Ag on W's site in amorphous W2N, mean over sites
functional: RPBE on r2SCAN geometries
remark: not checked against measurements; a learned potential made the glass; only 2 sites gave a value; sites were chosen for an easy hop of the host's atom
binding energy to a neighbouring W vacancy (positive if they attract): 0.29 eV

B_W in a-W<sub>2</sub>C, avg. over sites
functional: RPBE on r2SCAN geometries
remark: not checked against measurements; a learned potential made the glass; some hops differ from the host atom's; only 1 site gave a value; sites were chosen for an easy hop of the host's atom
binding energy to a neighbouring W vacancy (positive if they attract): -1.19 eV
activation energy of the vacancy hop relative to W's own (barrier difference less binding): 1.66 eV

Li_W in a-Ni<sub>55</sub>W<sub>45</sub>, avg. over sites
functional: r2SCAN meta-GGA
remark: not checked against measurements; a learned potential made the glass; only 1 site gave a value; sites were chosen for an easy hop of the host's atom
binding energy to a neighbouring W vacancy (positive if they attract): 0.08 eV
barrier to hop into a neighbouring W vacancy: 0.16 eV